Computed values

## the aqueous cleavage of the Ge-Ge bond of Ge(GeH3)(OH)2-GeH3 (a cluster model of germanium) by F⁻, 1 further explicit water, etchant at 1 mol/L, associative path
ωB97M-V/C-PCM//B3LYP-D4 results
remark: this method missed its lab check; with so few waters the separated reactants lie too high, so the etchant seems too reactive
Gibbs free energy of the product complex relative to the separated reactants at 25 °C: -14.9 kJ/mol

## interstitial H near the Al2SiO5/GaN(0001) interface, amorphous Al2SiO5 side of interface 2, 2.8 Å in, GaN N face (000-1), bonds to 1 O when q = +1, to 1 Al when q = -1
hybrid DFT (HSE06) results
remark: one site in one model; not converged with the cell's size; its depth differs with its charge; this method missed its lab check
(+1/-1) charge transition level above the VBM of GaN: 3.17 eV
trap level (+1/-1) below E_C of GaN: 0.04 eV
thermodynamic transition level ε(+1/-1) relative to the valence band maximum of amorphous Al2SiO5: 4.08 eV
thermodynamic transition level (+1/-1), energy below the conduction band minimum of amorphous Al2SiO5: 1.64 eV

## Al2O3 (amorphous, initially bare) after HBr adsorption to a surface coverage of 2.7 per square nanometer, A = 1.11 nm² per surface cell
r2SCAN+rVV10 results
remark: a rebuilt layer, which a real surface needn't reach; one patch of a glass that a learned potential made
initial-state mean Bader charge of the surface oxygen atoms that go on to bond 1 added H: -1.68 e
Q_Bader (mean, after modification) of surface O bonded to 1 added H: -1.53 e
average backbond length to Al before the modification for surface O bound to 1 of the added H (intact backbonds only): 1.703 angstrom
mean interatomic distance along intact O–Al back bonds in the modified surface, for surface O binding 1 added H: 1.824 angstrom

## monoclinic HfO2 [P21/c], C on O's site next to W on Hf's site, charge -1, spin 1/2, on the O site with 4 Hf at a mean 2.20 Å, about C1 symmetry, nucleus: O with 1 W at 2.00 Å and 2 Hf at 2.05 to 2.12 Å, 2.0 Å from the atom with the most spin
hybrid DFT (HSE06) results
¹⁷O HFC principal value A_ii (lowest in magnitude): 8.17 MHz
intermediate-magnitude principal value of the ¹⁷O hyperfine tensor: -8.81 MHz
oxygen-17 hyperfine interaction tensor eigenvalue farthest from zero: 10.7 MHz
A_iso^core(¹⁷O): 3.05 MHz